DFT results

## Mo (space group Im-3m, #229), in biaxial tension in (111), equal strains in the plane, free along its normal
DFT-r2SCAN results
remark: past the first instability in r2SCAN
distance between the Mo-Mo neighbours that the load stretches most (at 18% biaxial strain): 3.144 Å
distance between the Mo-Mo neighbours that the load stretches most (at 20% biaxial strain): 3.192 Å
distance between the Mo-Mo neighbours that the load stretches most (at 22% biaxial strain): 3.240 Å
distance between the Mo-Mo neighbours that the load stretches most (at 24% biaxial strain): 3.288 Å